Simulation summary

r2SCAN predicts that TaSi2C3 (I-4m2) has a density of 6.490 g/cm³, a mean distance to the nearest neighbour of 1.936 Å, a lattice constant a of 3.175 Å, a lattice constant c of 13.86 Å and a mean distance from the Ta site to its 4 nearest neighbours of 2.072 Å.